Calculated properties

CdZnO2 in Pna21, (100) surface, 14.7 Å film / vdW-DF-cx (remark: doubtful: it includes the strain energy of another functional's geometry) / surface energy per unit area 1.15 J/m^2
tetragonal YFeGe in I4/mmm, No. 139, (100)-oriented surface, 8.0 Å slab / LDA / total magnetic moment per atom 0.36 Bohr magnetons per atom